Simulation summary

## strontium chromium manganese fluoride (SrCrMn2F8) (Cmmm)
AM05 results
remark: not the ground state
net magnetization: 1.17 μB/atom

## Zr-Fe-Au compound ZrFe4Au (F-43m), point defect Mn_Fe, sublattice concentration 1/16
r²SCAN results
DOS near EF (about ±0.4 eV): 0.655 states/eV per atom
spin polarization ratio near the Fermi energy: -45.95 %
net μ_spin per cell: 37.26 μB
highest spin magnetic moment among all atomic sites: 3.250 μB

## Ba2Sc2CuAgSe6 (Pm)
GGA-PBEsol results
energy relative to the composition-weighted average of BaScCuSe3 and BaScAgSe3 in their P21/m forms: 8.666 meV atom⁻¹
harmonic average of the effective mass of holes over crystal directions: 0.484 m_0

## magnesium tin selenide (Mg3SnSe4) (I-42m), point defect Cu_Sn, sublattice concentration 1/5
PBEsol+D3 results
remark: doubtful: it includes the strain energy of another functional's geometry
energy of substitution: 0.45 eV

## manganese aluminum fluoride (MnAlF5) (Cmcm), point defect Fe_Mn, sublattice concentration 1/6
HSE06 results
remark: doubtful: it includes the strain energy of another functional's geometry
energy of substitution: 0.96 eV

## Ni3GaTe2, Sn substituting for Ga in a sheet, 25% Sn
r²SCAN+SOC results
work function φ: 4.37 eV

## AgAlSiTe4 (I-4), point defect Te_Ag (q = 0), 35-site supercell, all Δμ = 0 relative to the elemental phases
GGA-PBEsol results
defect formation enthalpy ΔHf: 1.95 eV

## CaNi3Si2 (P6/mmm), Ge substituting for Si, 1 in 12
r²SCAN results
DOS near EF (about ±0.4 eV): 0.535 states/eV per atom

## niobium tungsten vanadium sulfide (NbWV2S8) (Pmm2), point defect v_S (q = 0) (next to 1 V and 2 W), 24-atom simulation cell
HSE06+D3(BJ) results
DOS near EF (about ±0.4 eV): 0.142 states/eV per atom
spin polarization ratio near the Fermi energy: -60.48 %
net μ_spin per cell: 5.998 μB
highest spin magnetic moment among all atomic sites: 1.447 μB

## CsNaTlBi (R3m)
GGA-PBEsol results
remark: doubtful: the gap is so narrow that the bands may be inverted
harmonic average of the effective mass of holes over crystal directions: 0.322 m_0

## L12 TiIr3, point defect Lu_Ti, sublattice concentration 1/8
r²SCAN results
a-axis length: 3.876 Å
⟨dNN⟩ (dopant site, 12-fold coordination): 2.806 Å
relative variation of the volume per atom: 1.405 %

## Pb4O2SBr2 (C2/m)
mBEEF results
electron effective mass m*: 0.32 m_0

## indium scandium aluminum oxide (InScAl2O6) (Cm)
LDA results
electron effective mass m*: 0.43 m_0

## Co-Ni-Cu compound Co2NiCu3 (P3m1), point defect Fe_Cu (site 1 of 6), doped with 16.7% iron
LDA results
remark: doubtful: the cells may be in different spin or electronic states, so their differences needn't come from the stated change
spin polarization ratio near the Fermi energy: -45.53 %
net μ_spin per cell: 8.884 μB

## Sr2CoAuN (P4/mmm), neutral Au-on-Sr antisite, 30-atom cell, from the pure elements
r²SCAN+rVV10 results
remark: doubtful: it includes the strain energy of another functional's geometry
defect formation enthalpy ΔHf: 2.69 eV

## MgLa2MnO6 (R-3), (11-20) surface, 8.2 Å film
HISS results
computed energy gap: 3.71 eV